Computed values

crystal & symmetry & case & method & remark & result \\
\hline
CaSi2B2O8 & #147 & temperature: 300 & HSE06 & - & c-axis κl at T = 300 K obtained by solving the BTE at the HSE06 level 7.91 W/(m·K) \\
hexagonal TaSi2 & - & (21-31)-oriented surface & r2SCAN+rVV10 & - & γ_surf 2.5 J/m2 \\
Rb2LiSbF6 & #225 & (110)-oriented surface & r2SCAN+rVV10 & - & γ_surf 0.2 J/m2 \\
Sn3Ge5Si2O20 & #3 & - & HSE06 & - & computed direct band gap 3.73 eV \\
ScInO3 & #148 & - & AMSET without the carriers' screening of phonons (r2SCAN's bands fitted to HSE06's, with spin-orbit coupling) & - & POP share of the total electron scattering rate at 900 K (pure crystal) 99 %; thermoelectric power factor (PF) anisotropy ratio, best/worst axis, with electron doping optimised for the best axis (AMSET, T = 900 K) 1.4; n-type PF_max at 900 K (AMSET, best axis) 2.9 μW/(cm K²); electron conductivity σn at 900 K (10¹⁹ electrons/cm³, AMSET) 13 S/cm; electron mobility at n = 10¹⁹ cm⁻³ and 900 K (AMSET) 8 cm2/V·s \\
La3Cu3BiAs3 & R3c & - & r2SCAN & - & incompressibility 75 GPa \\
CaGaSiAs3 & #9 & - & r2SCAN+rVV10 & - & formation energy per atom -0.5 eV atom⁻¹ \\
Ta2V3Si & #194 & (11-20)-oriented surface & r2SCAN & - & γ_surf 2.7 J/m2 \\
TiSnO4 & #35 & - & an optimally tuned hybrid (PBE-based) & - & tuned fraction of short-range exact exchange 24.0 %; spread of the Wannier function used for tuning 0.95 Å² \\
WReB8 & #187 & - & r2SCAN & - & incompressibility 314 GPa \\
LiLuF4 & #14 & - & r2SCAN & without LO-TO splitting & ω_max(Γ) 578 cm-1 \\
KTiO(NO3)3 & P21 & - & r2SCAN+rVV10 & - & min. optical phonon freq. (Γ point) 40 cm-1; maximum phonon frequency ω_max at Γ (with NAC) 1635 cm-1 \\